Computed values

We ran r2SCAN molecular dynamics on the recoil ejection of Cl from the surface of reconstructed m-HfO₂(001) (initially bare) with 2.8 per nm² of O→2 Cl substitutions (1.06 nm² slab at 0 K, Cl launched at 7.568 eV along the outward normal from 2.26 Å below the top atom, 3 bonds to substrate Hf, single run) and found that its rise of the Cl (at 73.26 fs) is 3.55 Å, its rise of the Cl (at 89.57 fs) is 4.07 Å and its rise of the Cl (at 104.3 fs) is 4.51 Å. We ran r2SCAN molecular dynamics on the recoil ejection of Cl from the surface of initially bare TiN(111), ending in Ti, then modified (N replaced by 3 Cl: 1.1 per nm²) (kick along the outward normal to the Cl atom, which has 3 Cl-Ti bonds to the surface and is outermost, 0.93 nm² cell at 0 K, one trajectory after a recoil of 5.44 eV) and found that its rise of the Cl (at 9.78 fs) is 0.52 Å, its rise of the Cl (at 21.14 fs) is 1.05 Å, its rise of the Cl (at 34.5 fs) is 1.58 Å, its rise of the Cl (at 47.62 fs) is 2.03 Å, its rise of the Cl (at 64.46 fs) is 2.51 Å and its rise of the Cl (at 86.91 fs) is 3.06 Å.